When C$_{14}$H$_{16}$O$_3$ [P2$_1$/m, no. 11] is calculated with r2SCAN+rVV10, the nearest neighbours (C–H) is 1.08 Å, the nearest neighbours (C–O) is 1.23 Å and the nearest neighbours (C–C) is 1.35 Å.
We ran r2SCAN on Pd$_2$Pt$_2$Cu [Immm, no. 71] and found that its nearest neighbours (Pt–Pt) is 2.63 Å, its nearest neighbours (Pt–Cu) is 2.71 Å and its nearest neighbours (Pd–Cu) is 2.72 Å.
When LiScSe$_2$ [R-3m, no. 166] is calculated with r2SCAN, the nearest neighbours (Sc–Se) is 2.71 Å and the nearest neighbours (Li–Se) is 2.78 Å.
We ran r2SCAN on DyCuGe [P6$_3$mc, no. 186] and found that its nearest neighbours (Cu–Ge) is 2.46 Å and its nearest neighbours (Dy–Cu) is 2.93 Å.